DFT results

1. Σ11 (441)/(-2-25)[1-10] asymmetric tilt grain boundary in diamond-cubic Si: hybrid DFT (HSE06) (remark: from thin grains and few k-points, so it can be tenths of an eV off) calculated bandgap 1.17 eV, position of the highest occupied level relative to the bulk valence band edge -0.03 eV, lowest unoccupied level relative to the bulk conduction band minimum 0.01 eV
2. MgO in Fm-3m, in tension along [100], other stresses relaxed: DFT (r2SCAN) (remark: past the first instability in r2SCAN; on a coarse k-mesh that may miss the band edges) bandgap at the r2SCAN peak stress 4.50 eV
3. AlN in #186, ordered Y-for-Al substitution (1 per 6 Al sites), B4 parent lattice, cell formula Al5YN6, cell symmetry P31m, total charge 0, tensile axis [0001], uniaxial stress conditions: DFT (r2SCAN) (remark: on a k-mesh that may miss the band edges) calculated band gap at 0% tensile strain (highest occupied to lowest unoccupied level, zero if the solute adds carriers) 4.08 eV, calculated band gap at 1% tensile strain (highest occupied to lowest unoccupied level, zero if the solute adds carriers) 4.05 eV, calculated band gap at 2.5% tensile strain (highest occupied to lowest unoccupied level, zero if the solute adds carriers) 4.00 eV, calculated band gap at 5% tensile strain (highest occupied to lowest unoccupied level, zero if the solute adds carriers) 3.87 eV, calculated band gap at 7.5% tensile strain (highest occupied to lowest unoccupied level, zero if the solute adds carriers) 3.69 eV, calculated band gap at 10% tensile strain (highest occupied to lowest unoccupied level, zero if the solute adds carriers) 3.43 eV
4. Ge in Fd-3m, ordered alloy with Sn on 1 of 2 Ge sites, neutral GeSn cell of symmetry F-43m, in tension along [111], other stresses relaxed: DFT (r2SCAN) (remark: on a k-mesh that may miss the band edges) calculated band gap at 12.5% tensile strain (highest occupied to lowest unoccupied level, zero if the solute adds carriers) 0.00 eV, calculated band gap at 15% tensile strain (highest occupied to lowest unoccupied level, zero if the solute adds carriers) 0.00 eV, calculated band gap at 17.5% tensile strain (highest occupied to lowest unoccupied level, zero if the solute adds carriers) 0.00 eV, calculated band gap at 20% tensile strain (highest occupied to lowest unoccupied level, zero if the solute adds carriers) 0.00 eV, calculated band gap at 22.5% tensile strain (highest occupied to lowest unoccupied level, zero if the solute adds carriers) 0.00 eV
5. C in #227, (111) equi-biaxial tensile straining with free Poisson relaxation perpendicular to the plane: HSE06 on r²SCAN geometries (remark: on a coarse k-mesh that may miss the band edges) bandgap at the r2SCAN peak stress 2.35 eV